{"compound": "Zr2PtNi", "space_group": "Amm2", "method": "GGA-PBEsol", "density of states within about 0.2 eV of the Fermi level [states/eV per atom]": 0.614, "mean Fermi velocity [10⁵ m/s]": 3.452}
{"compound": "SrSi2", "space_group": "No. 164", "method": "GGA-PBEsol", "density of states within about 0.2 eV of the Fermi level [states/eV per atom]": 0.231, "mean Fermi velocity [10⁵ m/s]": 6.232, "shear modulus (Hill average) [GPa]": 34.97, "Young's modulus (Hill average) [GPa]": 87.62, "elastic constant C11 [GPa]": 130.5, "elastic constant C12 [GPa]": 49.98}
{"compound": "VW3CN3", "space_group": "No. 156", "method": "GGA-PBE", "density of states within about 0.2 eV of the Fermi level [states/eV per atom]": 0.437}
{"compound": "WRu3", "space_group": "R-3m", "method": "GGA-PBEsol", "density of states within about 0.2 eV of the Fermi level [states/eV per atom]": 1.446, "mean Fermi velocity [10⁵ m/s]": 3.227}
{"compound": "PdNiSi2", "space_group": "No. 26", "method": "GGA-PBEsol", "density of states within about 0.2 eV of the Fermi level [states/eV per atom]": 0.278}
{"compound": "Y3Hf3CoHg2", "space_group": "No. 38", "system": "-1.6% uniaxial strain along [010]", "method": "GGA-PBEsol", "density of states within about 0.2 eV of the Fermi level [states/eV per atom]": 1.280, "energy relative to the unstrained cell [meV/atom]": 1.227, "uniaxial stress, positive in tension [GPa]": -0.991}
{"compound": "C15 CaAl2", "space_group": "No. 227", "method": "r²SCAN", "density of states within about 0.2 eV of the Fermi level [states/eV per atom]": 0.405}
{"compound": "CdGeN2", "space_group": "No. 156", "system": "+1% biaxial strain in the (0001) plane", "method": "LDA", "density of states within about 0.2 eV of the Fermi level [states/eV per atom]": 0.125, "energy relative to the unstrained cell [meV/atom]": 1.798, "mean in-plane stress, positive in tension [GPa]": 2.247}
{"compound": "SnGe2C", "space_group": "No. 156", "method": "r2SCAN+rVV10", "density of states within about 0.2 eV of the Fermi level [states/eV per atom]": 0.355, "mean Fermi velocity [10⁵ m/s]": 7.472}
{"compound": "FeI2", "system": "ultrathin sheet, +2% biaxial strain in its plane", "method": "GGA-PBEsol", "remark": "not the ground state", "density of states within about 0.2 eV of the Fermi level [states/eV per atom]": 1.085, "spin polarisation near the Fermi level [%]": -99.67, "largest spin moment on one atom [μB]": 3.288, "energy relative to the unstrained cell [meV/atom]": 4.581, "mean in-plane stress, positive in tension [N/m]": 0.868}
{"compound": "ReSSe", "space_group": "No. 164", "system": "on the lattice of WSSe", "method": "GGA-PBE", "density of states within about 0.2 eV of the Fermi level [states/eV per atom]": 0.701}
{"compound": "Ni4As3Bi", "space_group": "No. 25", "method": "GGA-PBEsol", "density of states within about 0.2 eV of the Fermi level [states/eV per atom]": 0.643}
{"compound": "VZrSSe3", "space_group": "No. 156", "method": "LDA", "density of states within about 0.2 eV of the Fermi level [states/eV per atom]": 0.428, "spin polarisation near the Fermi level [%]": 27.71, "largest spin moment on one atom [μB]": 0.945}
{"compound": "TaS2", "system": "ultrathin sheet, +1% biaxial strain in its plane", "method": "PW91", "density of states within about 0.2 eV of the Fermi level [states/eV per atom]": 0.542}
{"compound": "AgAu2Sn", "space_group": "No. 25", "system": "on the lattice of AgCu2Sn", "method": "GGA-PBE", "density of states within about 0.2 eV of the Fermi level [states/eV per atom]": 0.241}
{"compound": "Sr2N", "space_group": "No. 166", "method": "rev-vdW-DF2", "density of states within about 0.2 eV of the Fermi level [states/eV per atom]": 0.328, "mean Fermi velocity [10⁵ m/s]": 4.661}
{"compound": "Mo2ReS3Se3", "system": "ultrathin sheet, +1% biaxial strain in its plane", "method": "GGA-PBE", "density of states within about 0.2 eV of the Fermi level [states/eV per atom]": 0.418, "energy relative to the unstrained cell [meV/atom]": 1.734, "mean in-plane stress, positive in tension [N/m]": 1.065}
{"compound": "Ti3IrSi4", "space_group": "Pm", "system": "-2.25% uniaxial strain along [100], other dimensions held", "method": "r2SCAN+D3(BJ)-ATM", "density of states within about 0.2 eV of the Fermi level [states/eV per atom]": 0.526, "energy relative to the unstrained cell [meV/atom]": 7.395, "uniaxial stress, positive in tension [GPa]": -7.571}
{"compound": "Nb2W2C3N", "space_group": "No. 42", "method": "PW91", "density of states within about 0.2 eV of the Fermi level [states/eV per atom]": 0.376}
{"compound": "SnSTe", "system": "ultrathin sheet", "method": "LDA", "density of states within about 0.2 eV of the Fermi level [states/eV per atom]": 0.585}
{"compound": "HfSeN2S", "space_group": "No. 119", "method": "GGA-PBE", "density of states within about 0.2 eV of the Fermi level [states/eV per atom]": 0.650}
{"compound": "CaGa2Si2", "space_group": "No. 99", "method": "GGA-PBEsol", "remark": "doubtful: the k-mesh, or the interpolation on it, may be too coarse", "density of states within about 0.2 eV of the Fermi level [states/eV per atom]": 0.145}
{"compound": "PtPdNi2Ge4", "space_group": "No. 6", "system": "-2.25% uniaxial strain along [010]", "method": "revPBE", "density of states within about 0.2 eV of the Fermi level [states/eV per atom]": 0.366}
{"compound": "LiAuSn", "space_group": "No. 194", "method": "r²SCAN", "density of states within about 0.2 eV of the Fermi level [states/eV per atom]": 0.269}